1. beta-gallium sesquioxide (C2/m), titanium dopant on a gallium site, charge state +1, on the octahedral gallium site: r²SCAN minimum principal value of the onsite force-constant tensor Φii of the titanium atom 19.1 eV/Å², on-site force constant of Ti along the intermediate principal axis 22.5 eV/Å², largest eigenvalue of the on-site force-constant matrix of Ti 26.0 eV/Å²